First-principles data

r2SCAN predicts that LiNb$_{2}$O$_{5}$ in P1 has a formation energy per atom of -2.75 eV per atom. r2SCAN predicts that Bi2O2S in Pnnm has a formation energy per atom of -1.04 eV per atom.